PBEsol predicts that α-cesium lead bromide (+2.25% shear strain between [001] and [110]) has a theoretical band gap of 1.4 eV.

PBEsol gives ScInN2 (P4/mmm) a theoretical band gap of 0.6 eV.

PBEsol gives In4O4TeSe (Cmmm, #65) a theoretical band gap of 0.0 eV.

HSEsol gives a sheet of SnSe a theoretical band gap of 1.3 eV.

HSE06@PBE predicts that Y3TaO7 (Cmcm) (at 8 GPa) has a theoretical band gap of 5.4 eV.

PBE+D3(BJ) predicts that Mo3SnS8 (Pmm2, #25) (+2.4% biaxial strain in the (010) plane) has a theoretical band gap of 0.0 eV.

rev-vdW-DF2 gives Ge4Se3Te (Pm, #6) (-3% biaxial strain in the (001) plane) a theoretical band gap of 0.0 eV.

HSE06@PBE predicts that a 2D sheet of BiTeI (bismuth telluroiodide) (+1.5% biaxial strain in its plane) has a theoretical band gap of 1.9 eV.

LDA gives In2TeS (Fmmm) (+2% biaxial strain in the (100) plane) (remark: doubtful: the gap is so narrow that the bands may be crossed or inverted) a theoretical band gap of 0.0 eV.

PBE gives Hf2ZrTiO8 (I-42m, #121) (+1% biaxial strain in the (001) plane) a theoretical band gap of 3.3 eV.

HSE06@PBE predicts that GaAl2As3 (P3m1, #156) has a theoretical band gap of 1.9 eV.

PBEsol gives Zn6S3Se2Te (P4/mmm) a theoretical band gap of 0.0 eV.

PBEsol gives wurtzite BeO (P63mc) a theoretical band gap of 7.5 eV. In the lab, BeO (P63mc) shows a band gap of 10.5 eV.

HSE06@PBE gives InAlO3 (R32, #155) a theoretical band gap of 3.9 eV.

PBE+D4 gives Al2SeS (R3m) (+1.2% biaxial strain in the (0001) plane) a theoretical band gap of 1.0 eV.

HSE06 gives Cd2TeSe (P4/mmm, #123) a theoretical band gap of 0.0 eV.